First-principles data

Task: estimate the r2SCAN meta-GGA result for strontium tantalum oxide (SrTa2O6) (P4/mmm, no. 123) (+2% biaxial strain in the (001) plane) (remark: doubtful).
Answer: m_e* 0.44 m0

Q: What does DFT-LDA give for In2AlN3 (P3m1) (+0.5% uniaxial strain along [0001])?
A: The m_e* is 0.09 m0.

Q: What does r2SCAN meta-GGA give for cesium yttrium thallium sulfide (CsY2TlS4) (P-6m2, no. 187)?
A: The m_e* is 0.77 m0.

Q: What does GGA-PBEsol give for cesium selenide (CsSe3) (P-1, no. 2) (+2.4% uniaxial strain along [001], other dimensions held)?
A: The m_e* is 0.97 m0.

Q: What does rVV10 give for CBr3F3Ge (C2/m, no. 12)?
A: The m_e* is 1.66 m0.

Task: estimate the GFN1-xTB (tight binding) result for anatase TiO2 (I41/amd, no. 141) (+2.25% shear strain between [001] and [100]) (remark: doubtful).
Answer: m_e* 1.09 m0
As measured, unstrained TiO2 (anatase, I41/amd) has an electron mass of 1 m_e (smallest effective mass, slightly oxygen-deficient).

Q: What does AM05 give for lanthanum gold oxide (LaAuO2) (Pnnm, no. 58)?
A: The m_e* is 0.40 m0.

Q: What does PBEsol+D3 give for ordered In0.25Al0.75P (Amm2, no. 38)?
A: The m_e* is 0.33 m0.